First-principles data

CoO24P6V3 [P1, no. 1]
functional: r²SCAN+U
elastic modulus c44: 41.2 GPa
elastic modulus c55: 41.5 GPa
elastic modulus c66: 56.9 GPa
elastic modulus c14: 9.6 GPa
elastic modulus c15: -3.7 GPa
elastic modulus c16: 0.3 GPa